DFT results

When Ba2MnFeO6 in R-3m is calculated with PBE+U, the formation energy is -2.3 eV/atom.
When YFeCoGe₂ in I4̄m2 is calculated with r²SCAN, the formation energy is -0.5 eV/atom.
We ran HSE on NaLi₂NbO₄ in Pc and found that its volume is 13 Å³/atom.
We ran r²SCAN on La2Au3Al5 in Ibam and found that its net magnetic moment is 0.0 μB/atom.
We ran GGA-PBE on EuMo6S8 in R-3 and found that its largest atomic moment is 6.60 μB, its magnetisation is 0.27 T, its size of the spin polarisation at Fermi level is 33 % and its lead of parallel spins over the best other order is 1 meV per magnetic atom.
When Ta2WB5 in Amm2 is calculated with GGA-PBE, the volume is 10 Å³/atom.
We ran r²SCAN on LiLaSnP2 in P21/c and found that its density is 4.21 g/cm³, its energy above competing phases is 16 meV/atom and its cohesive energy is 4.07 eV/atom.
When NaOH·2H2O in Pmm2 is calculated with r²SCAN+rVV10, the volume is 8 Å³/atom.